{"compound": "InS2", "space_group": "R3m, no. 160", "method": "r²SCAN, from the Fermi surface", "mean plasma frequency in r2SCAN [eV]": 3.86}
{"compound": "As2Sn3", "space_group": "R-3m, no. 166", "method": "r²SCAN, from the Fermi surface", "mean plasma frequency in r2SCAN [eV]": 5.07}
{"compound": "Ge2SnTe4", "space_group": "R-3m, no. 166", "method": "r²SCAN, from the Fermi surface", "mean plasma frequency in r2SCAN [eV]": 3.81}
{"compound": "Sc2Ti", "space_group": "P6/mmm, no. 191", "method": "r²SCAN, from the Fermi surface", "mean plasma frequency in r2SCAN [eV]": 3.86}
{"compound": "HfInS2", "space_group": "P63/mmc, no. 194", "method": "r²SCAN, from the Fermi surface", "mean plasma frequency in r2SCAN [eV]": 3.04}
{"compound": "MgTe2Y", "space_group": "P-3m1, no. 164", "method": "r²SCAN, from the Fermi surface", "mean plasma frequency in r2SCAN [eV]": 3.28}
{"compound": "AgTe2", "space_group": "P-3m1, no. 164", "method": "r²SCAN, from the Fermi surface", "mean plasma frequency in r2SCAN [eV]": 6.86}
{"compound": "In4Sb3", "space_group": "R-3m", "method": "r²SCAN, from the Fermi surface", "mean plasma frequency in r2SCAN [eV]": 5.54}